Computed values

Cu2MoO4 (P4/nbm) by r²SCAN+U -> shear modulus of elasticity 18 GPa, Young's modulus of elasticity 50 GPa
NiPt3Zn4 (I4/mmm) by r2SCAN meta-GGA -> shear modulus of elasticity 68 GPa, Young's modulus of elasticity 183 GPa
Ti2Ir2PtZn (Cmmm, no. 65) by r2SCAN meta-GGA -> shear modulus of elasticity 84 GPa, Young's modulus of elasticity 223 GPa
CaLa2Sb2 (P4/mbm, no. 127) by r²SCAN+rVV10 -> shear modulus of elasticity 35 GPa, Young's modulus of elasticity 87 GPa
rhodium monoarsenide (Pnma, no. 62) by DFT-LDA -> shear modulus of elasticity 72 GPa, Young's modulus of elasticity 192 GPa
La15TcO16Se4S8 (Pmm2) by r2SCAN meta-GGA -> shear modulus of elasticity 35 GPa, Young's modulus of elasticity 91 GPa
Ta4HgSe (Pmma, no. 51) by r²SCAN+rVV10 -> shear modulus of elasticity 56 GPa, Young's modulus of elasticity 146 GPa
lutetium bismuthide (P6_3/mmc, no. 194) by r²SCAN+rVV10 -> shear modulus of elasticity 40 GPa, Young's modulus of elasticity 100 GPa
Nb6AsSeS6 (Pm, no. 6) by r2SCAN meta-GGA -> shear modulus of elasticity 53 GPa, Young's modulus of elasticity 133 GPa
Pt9Al (P-62m, no. 189) by DFT (PBEsol) -> shear modulus of elasticity 70 GPa, Young's modulus of elasticity 193 GPa
Cs2W3O8F4 (C2) by r2SCAN meta-GGA -> shear modulus of elasticity 18 GPa, Young's modulus of elasticity 45 GPa
MgTh2N3 (Immm, no. 71) by r2SCAN meta-GGA -> shear modulus of elasticity 98 GPa, Young's modulus of elasticity 246 GPa